DFT results

DFT-r2SCAN predicts that KNbTe2 [P63/mmc] has a shear modulus of 30 GPa and a Young's modulus of 75 GPa.
DFT-r2SCAN gives GaNi3Mg2 [R-3m] a shear modulus of 70 GPa and a Young's modulus of 178 GPa.
DFT-r2SCAN gives Hf2PtSr3O9 [Cmcm] a shear modulus of 79 GPa and a Young's modulus of 200 GPa.
r²SCAN+rVV10 predicts that CdSe2 [Pbca] has a shear modulus of 19 GPa and a Young's modulus of 52 GPa.